DFT results

## reduced-density amorphous InGaZnO$_{4}$ (ρ = 5.24 g cm⁻³), H atom (neighbours Zn at 1.68 Å (which has 3 O), Zn at 1.74 Å (4 O); nearest O at 2.38 and 2.44 Å) with the most spin in its sphere at an O vacancy holding two H (charge +1; as two H on metals; the missing O was bonded to 2 In and 2 Zn; nearest metals In at 2.0 Å, In at 2.2 Å, Zn at 2.2 Å, Zn at 2.3 Å and Ga at 3.4 Å)
LAK on r2SCAN geometries results
remark: a learned potential made the glass; this form is never the stable one in HSE06
one-third of the trace of the ¹H hyperfine tensor: 607 MHz
smallest-magnitude principal value of the ¹H hyperfine tensor: 606 MHz
¹H hyperfine coupling tensor principal component (intermediate in magnitude): 607 MHz
largest-magnitude principal value of the ¹H hyperfine tensor: 610 MHz